- Sr4PdIr2O9 in P1, triclinic, 193Ir nuclear gamma resonance (NGR) spectrum: r2SCAN mean IS (vs. metallic Ir) -0.69 mm/s
- Fe4Ir3Pd in Pmmm, orthorhombic, 193Ir nuclear gamma resonance (NGR) spectrum: r2SCAN mean IS (vs. metallic Ir) 0.45 mm/s
- VIr3 in Pmmn, orthorhombic, 193Ir nuclear gamma resonance (NGR) spectrum: r2SCAN mean IS (vs. metallic Ir) 0.69 mm/s
- VRhIr6 in P4/mmm, tetragonal, 193Ir nuclear gamma resonance (NGR) spectrum: r2SCAN mean IS (vs. metallic Ir) 0.50 mm/s
- Sc5Ir4Ga in P4/mmm, tetragonal, 193Ir nuclear gamma resonance (NGR) spectrum: r2SCAN mean IS (vs. metallic Ir) 1.13 mm/s
- La2Rh2Ir5 in R-3m, rhombohedral, 193Ir nuclear gamma resonance (NGR) spectrum: r2SCAN mean IS (vs. metallic Ir) 1.21 mm/s
- Ca2Ir3Ge4 in Cmce, 193Ir Mössbauer spectrum: r2SCAN mean IS (vs. metallic Ir) -0.04 mm/s
- La2Ir4CuP3 in P-4m2, 193Ir Mössbauer spectrum: r2SCAN mean IS (vs. metallic Ir) -0.12 mm/s
- Fr2Na2IrO4 in C2/m, monoclinic, 193Ir nuclear gamma resonance (NGR) spectrum: r2SCAN mean IS (vs. metallic Ir) 1.72 mm/s
- HfIr3Al2 in P4/mmm, 193Ir Mössbauer spectrum: r2SCAN mean IS (vs. metallic Ir) 0.12 mm/s
- La2FeIr4Ge3 in P-4m2, tetragonal, 193Ir nuclear gamma resonance (NGR) spectrum: r2SCAN mean IS (vs. metallic Ir) 0.25 mm/s
- PtIr5S8 in F-43m, 193Ir Mössbauer spectrum: r2SCAN mean IS (vs. metallic Ir) -0.49 mm/s
- La6CoIr2Pt in R3, 193Ir Mössbauer spectrum: r2SCAN mean IS (vs. metallic Ir) 3.43 mm/s
- Ir4CuAl5 in P4/mmm, tetragonal, 193Ir nuclear gamma resonance (NGR) spectrum: r2SCAN mean IS (vs. metallic Ir) -0.45 mm/s
- LiCe2Ir4Si3 in P-4m2, 193Ir Mössbauer spectrum: r2SCAN mean IS (vs. metallic Ir) 0.87 mm/s
- La3Ni2Ir7 in R-3m, rhombohedral, 193Ir nuclear gamma resonance (NGR) spectrum: r2SCAN mean IS (vs. metallic Ir) 1.19 mm/s
- La3Ir3Zn2 in Cmcm, orthorhombic, 193Ir nuclear gamma resonance (NGR) spectrum: r2SCAN mean IS (vs. metallic Ir) 1.78 mm/s
- LuIrSn in P-62m, hexagonal, 193Ir nuclear gamma resonance (NGR) spectrum: r2SCAN mean IS (vs. metallic Ir) 0.65 mm/s
- Sc4RhIr3 in I4/mmm, tetragonal, 193Ir nuclear gamma resonance (NGR) spectrum: r2SCAN mean IS (vs. metallic Ir) 1.21 mm/s
- RuIrPd in P3m1, 193Ir Mössbauer spectrum: r2SCAN mean IS (vs. metallic Ir) 0.41 mm/s
- Mg2Ir3PdSn4 in P-4m2, tetragonal, 193Ir nuclear gamma resonance (NGR) spectrum: r2SCAN mean IS (vs. metallic Ir) -0.14 mm/s
- Fe3RhIr6 in P21/m, 193Ir Mössbauer spectrum: r2SCAN mean IS (vs. metallic Ir) 0.44 mm/s
- Nb2RhIr9 in P4/mmm, tetragonal, 193Ir nuclear gamma resonance (NGR) spectrum: r2SCAN mean IS (vs. metallic Ir) 0.46 mm/s
- Y6Ir5Ag in Immm, orthorhombic, 193Ir nuclear gamma resonance (NGR) spectrum: r2SCAN mean IS (vs. metallic Ir) 1.52 mm/s